Computed values

formula & space group & case & theory & remark & result & experiment \\
\hline
zinc-blende SeZn & - & (001) in-plane biaxial strain of -2% & RPBE+D3 & - & calculated band gap E_g 1.4 eV & unstrained SeZn (F-43m): band gap 2.8 eV (bulk) \\
BaPt5 & P6/mmm & (0001) in-plane biaxial strain of -1.5% & LAK & - & mean density of states in a window of roughly ±0.2 eV centred on E_F 0.609 states/eV per atom; strain energy 5.682 meV per atom; average in-plane stress (σ_xx + σ_yy)/2 (tensile > 0) -2.884 GPa & - \\
BaPb2S3 & P-3m1 & - & PBEsol & - & volume 28 Å³ per atom & - \\
InN4Y3 & R-3m & (0001) in-plane biaxial strain of -1.2% & PET-OMat-S+D3(BJ) (machine-learned potential) & - & strain energy 4.613 meV per atom; average in-plane stress (σ_xx + σ_yy)/2 (tensile > 0) -4.493 GPa & - \\
Fe3Li3Se4 & Cm & - & PET-OMat-S (machine-learned potential) & not the ground state & E_form -0.5 eV atom⁻¹ & - \\
CoPtSi2 & P21 & - & PBE & - & volume 13 Å³ per atom & - \\
ordered FeSe0.75Te0.25 & - & sheet & LDA & doubtful & electron work function 4.3 eV & - \\
alpha-AlLiO2 & - & under uniaxial strain of +2.4% in the [1-100] direction & vdW-DF-C09 & - & lowest zone-center optical phonon frequency (negative if imaginary) 250.0 1/cm & - \\
chalcopyrite AlCuTe2 & - & under uniaxial strain of -2.4% in the [110] direction & PBEsol & - & volume 27 Å³ per atom & - \\
CHf6N5 & C2/m & - & PBEsol & - & mean density of states in a window of roughly ±0.4 eV centred on E_F 0.258 states/eV per atom & - \\
Pt2Se6Sn & P-3m1 & under uniaxial strain of +3% in the [0001] direction & PBE+D3(BJ) & - & volume 22 Å³ per atom & - \\
AlB3N3P & Cm & - & GFN1-xTB (tight binding) & - & bulk elastic modulus 152 GPa & - \\